Computed values

| Formula | Symmetry | Functional | N(EF) including spin-orbit coupling [per eV per atom] |
|---|---|---|---|
| Zn3Pt2Sr | P6/mmm | DFT (r2SCAN) | 0.33 |